Simulation summary

- HfTi2 [P6/mmm, No. 191]: r²SCAN G 65 GPa, E 161 GPa
- Ta4CN [C2/m, No. 12]: r²SCAN G 139 GPa, E 358 GPa
- RhCu47Sn16 [Cm, No. 8]: r²SCAN G 44 GPa, E 119 GPa
- Cd2Zn [Fm-3m, No. 225]: r²SCAN G 17 GPa, E 45 GPa
- Sc2Hf3N4 [P-3m1, No. 164]: r²SCAN G 87 GPa, E 226 GPa
- pyrite-type zinc diselenide: LDA G 33 GPa, E 86 GPa
- V5Sb4 [I4/m, No. 87]: r²SCAN G 39 GPa, E 98 GPa
- PbTe2 [I4/mcm, No. 140]: r²SCAN+rVV10 G 18 GPa, E 46 GPa
- CrTe5 [P2/m]: r²SCAN+rVV10 G 16 GPa, E 44 GPa
- CuTaS3 [Pnma, No. 62]: r²SCAN G 28 GPa, E 71 GPa
- CrB-type ZrPt: r²SCAN G 59 GPa, E 159 GPa
- HfSn11O24 [Pmmm, No. 47]: r²SCAN G 99 GPa, E 256 GPa